- Ir(111)-(2×2) with 0.25 ML of O in fcc sites, surface O atom (bonded to Ir, and to C of the adsorbate; 0.8 Å above the adsorbate-free surface's top heavy atom) beside reacted EtCOOH (split into C3H5O (on Ir and O) and OH (on Ir)), areal coverage of 0.98 per square nanometer: r2SCAN+rVV10 (remark: other products may be lower) O–Ir bond length 2.07 Å, r(O_surf–C_ads) 1.27 Å